Simulation summary

r²SCAN predicts that MnCo2Sn3 (space group Cmmm) has a net magnetization of 0.00 Bohr magnetons per atom. r²SCAN gives CaGdAl4 (space group F-43m) a net magnetization of 0.00 Bohr magnetons per atom. r2SCAN+rVV10 gives L12 Zr3Al a net magnetization of 0.00 Bohr magnetons per atom. r²SCAN gives CuMgV2O7 (space group Cc) a net magnetization of 0.00 Bohr magnetons per atom. r²SCAN predicts that IrSi64 (space group R-3m) has a net magnetization of 0.00 Bohr magnetons per atom. r2SCAN+rVV10 gives Hg2GeTe4 (space group I-4) a net magnetization of 0.00 Bohr magnetons per atom. r²SCAN gives Bi5CuS8 (space group C2) a net magnetization of 0.00 Bohr magnetons per atom. r2SCAN+U predicts that BaV8O16 (space group P-1) (remark: the magnetic order is undecided) has a net magnetization of 0.40 Bohr magnetons per atom. r²SCAN gives FePd3 (space group I4/mmm) a net magnetization of 1.04 Bohr magnetons per atom. As measured, FePd3 (Cu3Au type, Pm-3m) has a saturation moment per atom of 1.06 μB (300 K). r²SCAN predicts that PbLa3I3 (space group I4132) has a net magnetization of 0.00 Bohr magnetons per atom. r²SCAN gives TmCu2Si2 (space group I4/mmm) (remark: 4f moments left out) a net magnetization of 0.00 Bohr magnetons per atom. r²SCAN predicts that MoBe4Cd3Sn8P16 (space group I-4) has a net magnetization of 0.00 Bohr magnetons per atom. r²SCAN predicts that ZnCN2 (zinc cyanamide) (space group R-3m) has a net magnetization of 0.00 Bohr magnetons per atom. r²SCAN predicts that Ba3Cu4As4 (space group C2/m) has a net magnetization of 0.00 Bohr magnetons per atom. r²SCAN predicts that Hf15TiO32 (space group Cm) has a net magnetization of 0.00 Bohr magnetons per atom. r²SCAN predicts that Pr3Si2S8Cl (space group C2/c) (remark: 4f moments left out) has a net magnetization of 0.00 Bohr magnetons per atom. r²SCAN gives NiRhSb6 (space group C2/m) a net magnetization of 0.00 Bohr magnetons per atom. r²SCAN gives Pm2Ni (space group C2/m) (remark: 4f moments left out; the magnetic order is undecided) a net magnetization of 0.16 Bohr magnetons per atom. r2SCAN+D4 predicts that Zr2TaTe6 (space group C2/m) has a net magnetization of 0.00 Bohr magnetons per atom. HSE gives monoclinic calcium gallate a net magnetization of 0.00 Bohr magnetons per atom. r²SCAN predicts that Bi3Ta13O36 (space group P1) has a net magnetization of 0.00 Bohr magnetons per atom. r²SCAN predicts that ScTi4N4 (space group I4/m) has a net magnetization of 0.00 Bohr magnetons per atom. rev-vdW-DF2 predicts that ZnTc2O8 (space group P-3m1) has a net magnetization of 0.00 Bohr magnetons per atom. r²SCAN gives Mn (manganese) (space group Im-3m) a net magnetization of 0.00 Bohr magnetons per atom. HSE gives InGa2AlO6 (space group Pna21) a net magnetization of 0.00 Bohr magnetons per atom. r²SCAN predicts that Bi5CoFe4O15 (space group R3c) has a net magnetization of 0.00 Bohr magnetons per atom. r²SCAN gives LuSi (lutetium monosilicide) (space group Cmcm) a net magnetization of 0.00 Bohr magnetons per atom. HSE06+D3 predicts that Dy3In5O12 (space group Ia-3d) (remark: 4f moments left out) has a net magnetization of 0.00 Bohr magnetons per atom. r2SCAN+rVV10 predicts that BaAl5 (space group P6/mmm) has a net magnetization of 0.00 Bohr magnetons per atom. r²SCAN predicts that Mg8Al15RuO32 (space group R-3m) (remark: the magnetic order is undecided) has a net magnetization of 0.02 Bohr magnetons per atom. r²SCAN predicts that SrGe2O5 (space group Cmce) has a net magnetization of 0.00 Bohr magnetons per atom. r2SCAN+rVV10 predicts that CaCu2P2 (space group I4/mmm) has a net magnetization of 0.00 Bohr magnetons per atom.